When Pt2NiAgCo8 (P2/m) (+2% [010] uniaxial strain) is calculated with DFT-PBEsol, the density of states within about 0.4 eV of the Fermi level is 1.096 states/eV per atom, the spin polarisation near the Fermi level is -64.70 %, the largest spin moment on one atom is 1.773 μB, the energy relative to the unstrained cell is 2.018 meV/atom and the uniaxial stress, positive in tension is 2.734 GPa. We ran DFT-PBEsol on Al6N3P2As (Pmm2) (P = 8 GPa) and found that its density of states within about 0.4 eV of the Fermi level is 0.150 states/eV per atom. We ran DFT (LDA) on spinel MgTi2O4 (-2.4% (111) biaxial strain) and found that its density of states within about 0.4 eV of the Fermi level is 0.570 states/eV per atom. When Sr2Ca2Ga3GeN4 (Pm) (on the lattice of Sr2Ca2Si3GeN4) is calculated with MS-B86bl, the density of states within about 0.4 eV of the Fermi level is 0.176 states/eV per atom.